single Na atom on free-standing monolayer 1H-WS2 with one S of the top layer substituted by O, at the saddle point for penetration through the sheet / r²SCAN+rVV10 / shortest Na-S distance 2.39 Å / deformation energy of the sheet 7.59 eV